LC-ωPBE-D3(BJ)/SMD//B3LYP-D4 run on aqueous reaction with reactants HBr and Cd(OH)(TeH)(H₂O)₂ and products CdBr(OH)(H₂O)₂ and TeH₂, undissociated species, c = 1 mol/L, pure H2O as implicit solvent only (remark: checked against only a few measurements) finished: Gibbs free energy of reaction at 25 °C = -32.7 kJ mol⁻¹
r2SCAN-D4/SMD//B3LYP-D4 run on aqueous reaction with reactants SiH₂(CH₃)₂ and H₂O and products SiH(OH)(CH₃)₂ and H₂, undissociated species, c = 1 mol/L, pure H2O as implicit solvent only (remark: checked against only a few measurements) finished: Gibbs free energy of reaction at 25 °C = -77.6 kJ mol⁻¹
ωB97M-V/C-PCM//B3LYP-D4 run on aqueous reaction with reactants S(O)₂(OH)(OOH) and SiH(OH)(SiH₃)₂ and products H₂SO₄ and SiH(OH)(SiH₃)(OSiH₃), undissociated species, c = 1 mol/L, pure H2O as implicit solvent only (remark: checked against only a few measurements) finished: Gibbs free energy of reaction at 25 °C = -550.6 kJ mol⁻¹
PBE0-D3(BJ)/SMD//B3LYP-D4 run on aqueous reaction with reactants HF and Si(OH)₃(SiH₂PH₂) and products SiF(OH)₃ and SiH₃(PH₂), undissociated species, c = 1 mol/L, pure H2O as implicit solvent only (remark: checked against only a few measurements; the continuum hydrates HF too weakly) finished: Gibbs free energy of reaction at 25 °C = -139.3 kJ mol⁻¹
ωB97M-V/SMD//B3LYP-D4 run on aqueous reaction with reactants HF and SiF₂(OH)(GeH₃) and products SiF₃(OH) and GeH₄, undissociated species, c = 1 mol/L, pure H2O as implicit solvent only (remark: checked against only a few measurements; the continuum hydrates HF too weakly) finished: Gibbs free energy of reaction at 25 °C = -127.9 kJ mol⁻¹, electronic energy of reaction = -120.4 kJ mol⁻¹
ωB97M-V/SMD//B3LYP-D4 run on aqueous reaction with reactants H₂O and GeF₂(OH)(OSiH₃) and products SiH₃(OH) and GeF₂(OH)₂, undissociated species, c = 1 mol/L, pure H2O as implicit solvent only (remark: checked against only a few measurements) finished: Gibbs free energy of reaction at 25 °C = -6.6 kJ mol⁻¹, electronic energy of reaction = 7.3 kJ mol⁻¹
ωB97M-V/C-PCM//B3LYP-D4 run on formation of Si(OH)(NHSiH₃)₂(OC(O)(CH₃)) and SiH₃(NH₂) from CH₃COOH and Si(OH)(NHSiH₃)₃ in water, undissociated species, c = 1 mol/L, pure H2O as implicit solvent only (remark: checked against only a few measurements) finished: Gibbs free energy of reaction at 25 °C = -19.3 kJ mol⁻¹
LC-ωPBE-D3(BJ)/SMD//B3LYP-D4 run on aqueous reaction with reactants Si(OH)₃(SiH₂CH₃) and H₂O₂ and products Si(OH)₃(OSiH₂CH₃) and H₂O, undissociated species, c = 1 mol/L, pure H2O as implicit solvent only (remark: checked against only a few measurements) finished: Gibbs free energy of reaction at 25 °C = -548.1 kJ mol⁻¹
DLPNO-CCSD(T)/CBS//B3LYP-D4 plus ωB97M-V/SMD solvation run on aqueous reaction with reactants HOCl and GeH(OH)(SiH₃)₂ and products HCl and GeH(OH)(SiH₃)(OSiH₃), undissociated species, c = 1 mol/L, pure H2O as implicit solvent only (remark: checked against only a few measurements) finished: Gibbs free energy of reaction at 25 °C = -363.8 kJ mol⁻¹
PBE0-D3(BJ)/SMD//B3LYP-D4 run on the aqueous reaction Si(OH)2(CH3)2 + HF → CH4 + SiF(OH)2(CH3), undissociated molecules at 1 mol/L in pure water, no explicit solvent (remark: checked against only a few measurements; the continuum hydrates HF too weakly) finished: Gibbs free energy of reaction at 25 °C = -137.0 kJ mol⁻¹
ωB97M-V/C-PCM//B3LYP-D4 run on aqueous reaction NH2OH + H16Si10 (SMILES [SiH2]1[SiH]2[SiH2][SiH]3[SiH2][SiH]1[SiH2][SiH]([SiH2]2)[SiH2]3) → H19NOSi10 (SMILES NO[SiH2][SiH]1[SiH2][SiH]2[SiH2][SiH2][SiH2][SiH]([SiH2]1)[SiH2]2), undissociated species, c = 1 mol/L, pure H2O as implicit solvent only (remark: checked against only a few measurements) finished: Gibbs free energy of reaction at 25 °C = -21.0 kJ mol⁻¹
LC-ωPBE-D3(BJ)/SMD//B3LYP-D4 run on the aqueous reaction H2O + Ge(GeH3)3(OGeH3) → GeH4 + Ge(OH)(GeH3)2(OGeH3), undissociated molecules at 1 mol/L in pure water, no explicit solvent (remark: checked against only a few measurements) finished: Gibbs free energy of reaction at 25 °C = -6.8 kJ mol⁻¹